Simulation summary

ScNbP [Pnma]
functional: PET-OMat-S (machine-learned potential)
bulk modulus: 139 GPa

In3Al4P2As5 [Cm]
functional: N12
bulk modulus: 70 GPa